Simulation summary

TS of the oxidative addition Ir(CH2CHCH2)(CO)3(g) + CH3OH(g) → IrH(CH2CHCH2)(CH3O)(CO)3(g), S = 0 pathway
functional: ωB97X-D3(BJ)
distance between the O and H atoms of the bond being broken: 1.37 angstrom
Mayer bond order of the breaking O–H bond: 0.36
Ir···O separation in the nascent bond: 2.15 angstrom
Mayer bond index for the forming Ir-O bond: 0.41
Ir···H separation in the nascent bond: 1.67 angstrom
Mayer bond index for the forming Ir-H bond: 0.53